Simulation summary

1. 4H-silicon carbide, vanadium at the Si position paired with a missing C atom, on the hexagonal C and hexagonal Si sites, magnetic moment 1 μB in the +2 charge state and 2 μB in the +1 state, metastable configuration at charge +2: HISS (remark: such values missed their lab check) vertical emission energy for radiative capture of an electron by the defect in charge state +2 3.05 eV, vertical absorption energy for exciting a valence band electron to the defect at charge +2 0.63 eV